DFT results

| Compound | Symmetry | Case | Functional | Remark | Result |
|---|---|---|---|---|---|
| boron nitride (BN) | F-43m | O(N) center, most stable geometry for each charge state | DFT-r2SCAN | not checked against measurements | isotropic principal value of the elastic dipole (positive if it expands the crystal) (charge +1, Fermi level at the valence band top) 1.2 eV |
| gallium monoarsenide (GaAs) | - | Na(i) center, in the most stable geometry along its diffusion pathway | DFT-HSE06 | the same calculation in r2SCAN missed its lab check | isotropic principal value of the elastic dipole (positive if it expands the crystal) (charge +1, Fermi level at the valence band top) 7.3 eV |
| fluorite-type cobalt disilicide | - | In(Co) center | DFT-PBEsol | not checked against measurements | isotropic principal value of the elastic dipole (positive if it expands the crystal) 22.4 eV |
| L12 scandium trialuminide | - | W(Sc) center | RPBE | not checked against measurements | isotropic principal value of the elastic dipole (positive if it expands the crystal) -5.5 eV |